Calculated properties

* MnS (space group P63/mmc), (10-10) surface: r2SCAN surface energy 0.7 J/m²
* cubic Sn$_{4}$AsSe$_{3}$ (space group Pm$\bar{3}$m): r2SCAN+rVV10 volume 26 Å³ per atom
* Sc6Ti2O13 (space group Amm2): r2SCAN (remark: without LO-TO splitting) highest zone-center phonon frequency 727 cm⁻¹
* full-Heusler Fe2TaAl (space group Fm-3m): r2SCAN formation energy -0.3 eV per atom
* orthorhombic SnPtTe (space group Pca2$_{1}$): HSE06 theoretical least direct gap 0.37 eV, density 10.64 g/cm³, energy above competing phases -110 meV/atom
* cubic CsGe$_{2}$I$_{6}$ (space group Fm$\bar{3}$m): r2SCAN bulk modulus 20 GPa
* orthorhombic ordered W$_{0.5}$Mo$_{0.5}$S$_{2}$ (space group Pmma), temperature: 300: Boltzmann equation in r2SCAN+rVV10 mean lattice thermal conductivity in r2SCAN with dispersion forces at 300 K 59.8 W/(m K), lattice thermal conductivity in its worst direction at 300 K by the Boltzmann equation in r2SCAN 3.09 W/(m K), ratio of the best direction's lattice thermal conductivity to the worst's at 300 K by the Boltzmann equation in r2SCAN 32.94, mean width of the phonons, as a share of their frequency, at 300 K by the Boltzmann equation in r2SCAN 0.20 %, share of the lattice thermal conductivity that is tunnelling between modes at 300 K by the Boltzmann equation in r2SCAN 0.00 %
* orthorhombic TcNb$_{3}$Si$_{8}$ (space group C222): r2SCAN density 5.86 g/cm³, energy above competing phases 74 meV/atom, cohesive energy 5.69 eV/atom, states at Fermi level 0.26 per eV per atom
* AlSbO4 (space group I41md): HSE06 theoretical band gap 3.5 eV
* rhombohedral thallium bismuth ditelluride (space group R$\bar{3}$m): r2SCAN+rVV10 (remark: without spin-orbit coupling) theoretical band gap 0.6 eV
* Mg3Pt2H2 (space group I4/mmm): r2SCAN net magnetic moment 0.0 μB per atom
* orthorhombic TaCrGd$_{2}$O$_{7}$ (space group Imma): r2SCAN+U volume 12 Å³ per atom